orthorhombic LaSbTe [Pnma, no. 62] by r²SCAN+rVV10 → calculated density 6.87 g cm⁻³, formation energy with respect to competing phases -97 meV/atom, cohesive energy per atom 4.67 eV per atom, total density of states (TDOS) at E_F 0.05 per eV per atom
monoclinic sodium aluminate [P2_1/c, no. 14] by GGA-PBEsol → calculated density 2.75 g cm⁻³, formation energy with respect to competing phases 20 meV/atom; vs measured: NaAlO2 (orthorhombic, Pna21): density 2.754 g/cm³
orthorhombic InGeSiP [Pmn2_1, no. 31] by r²SCAN+rVV10 → calculated density 4.44 g cm⁻³, formation energy with respect to competing phases 18 meV/atom, cohesive energy per atom 3.93 eV per atom
tetragonal MoNb4SiP2 [I4/mcm, no. 140] by r2SCAN meta-GGA → calculated density 7.66 g cm⁻³, formation energy with respect to competing phases 64 meV/atom, cohesive energy per atom 6.12 eV per atom, total density of states (TDOS) at E_F 0.43 per eV per atom
monoclinic PbGe5O12 [P2, no. 3] by r2SCAN meta-GGA → calculated density 7.12 g cm⁻³, formation energy with respect to competing phases 71 meV/atom, cohesive energy per atom 4.74 eV per atom
orthorhombic ZnCd2Se2S [Cmc2_1, no. 36] by r²SCAN+rVV10 → calculated density 5.31 g cm⁻³, formation energy with respect to competing phases 22 meV/atom, cohesive energy per atom 2.92 eV per atom
orthorhombic Ta4Ir4Rb3CsO24 [Pmm2, no. 25] by r2SCAN meta-GGA → calculated density 6.86 g cm⁻³, formation energy with respect to competing phases 19 meV/atom, cohesive energy per atom 5.56 eV per atom
trigonal Bi8Cu2LiSb [P3m1, no. 156] by r²SCAN+rVV10 → calculated density 8.96 g cm⁻³, cohesive energy per atom 2.76 eV per atom, total density of states (TDOS) at E_F 0.147 per eV per atom
hexagonal tungsten sulfoselenide [P-6m2, no. 187] by r²SCAN+rVV10 → calculated density 8.44 g cm⁻³, formation energy with respect to competing phases 13 meV/atom, cohesive energy per atom 5.48 eV per atom
hexagonal Ru3W [P-6m2, no. 187] by r2SCAN meta-GGA → calculated density 14.32 g cm⁻³, formation energy with respect to competing phases 131 meV/atom, cohesive energy per atom 6.63 eV per atom, total density of states (TDOS) at E_F 0.98 per eV per atom
BiSb3Te6 [R3m] by r²SCAN+rVV10 → calculated density 6.63 g cm⁻³, formation energy with respect to competing phases 1 meV/atom, cohesive energy per atom 2.74 eV per atom
La2Ti4O11 [P63/m] by r2SCAN meta-GGA → calculated density 5.56 g cm⁻³, formation energy with respect to competing phases 79 meV/atom, cohesive energy per atom 6.86 eV per atom